LDA gives Hf2ZrSnO8 (hafnium zirconium tin oxide) (space group Pm, #6) a V/N of 11 A^3/atom.
PBE gives a neutral N-site vacancy (VN) (site 2 of 4) in ordered In0.75Ga0.25N (space group P3m1, #156) (pure-element reservoirs, 32-atom supercell) a formation enthalpy of 1.2 eV.
r2SCAN gives the (010) surface plane of B33 ZrNi (d_slab = 4.9 Å) a surface energy γ of 1.6 J/m².
PBEsol predicts that a Ge atom occupying a P lattice site (GeP) (4-fold site) in tungsten diphosphide (WP2) (space group Cmc21, #36) (1/24 substitution) has a ΔE_sub of 1.0 eV.
r2SCAN predicts that the (001) surface plane of KNaTe (potassium sodium telluride) (space group Pnma, #62) (d_slab = 18.5 Å) has a nearest-neighbor distance averaged over all atoms of 3.208 Å, a distance between the top and bottom atomic planes of the slab of 17.12 Å and a minimum interatomic distance of 2.987 Å.
r2SCAN predicts that CsPbICl2 (space group P4/mmm, #123) has a directionally averaged hole effective mass (harmonic mean) of 0.190 m_e.
LDA predicts that Co4C (space group Pm-3m) (remark: doubtful) has a V/N of 10 A^3/atom.
r2SCAN gives a Pt atom occupying a Ni lattice site (PtNi) in PdNiSi (palladium nickel silicide) (space group P31m, #157) (1/9 substitution) a density of states N(E) averaged over approximately EF ± 0.4 eV of 0.238 states/eV per atom.
PBE gives a N atom occupying an O lattice site (NO) (site 3 of 6) in ordered Al1.5Ga0.5O3 (space group Cm, #8) (1/24 substitution) (remark: doubtful: it includes the strain energy of another functional's geometry) a ΔE_sub of 5.5 eV.
WC gives a (010) surface slab of ordered Sn0.5Si0.5O2 (~10 Å thick ({110} of the parent tetragonal lattice), outermost O replaced by S) a density of states N(E) averaged over approximately EF ± 0.2 eV of 0.093 states/eV per atom.
PBEsol predicts that the (010) surface of Ta3CN2 (space group Amm2) (4.6 Å film) has a workfunction of 4.4 eV.
rVV10 gives a freestanding sheet of 2H-molybdenum ditelluride (space group P63/mmc, #194) (thickness of 2 layers) (remark: doubtful) a directionally averaged hole effective mass (harmonic mean) of 3.309 m_e.
PBE predicts that zinc-blende GaBi (space group F-43m) has an a-axis length of 6.452 Å, a ρ_calc of 6.891 g/cm^3, a nearest-neighbor distance averaged over all atoms of 2.794 Å and a minimum interatomic distance of 2.794 Å.
rev-vdW-DF2 predicts that NbMoSe4 (niobium molybdenum selenide) (space group Cm, #8) has a density of states N(E) averaged over approximately EF ± 0.2 eV of 0.621 states/eV per atom.
PBE+D3(BJ) gives a sheet of SnGeS2Se2 (space group P2/m) (1 layer) an IP of 5.8 eV.
PBE gives Hf2ZrCN2 (space group I4/mmm, #139) a density of states N(E) averaged over approximately EF ± 0.4 eV of 0.234 states/eV per atom.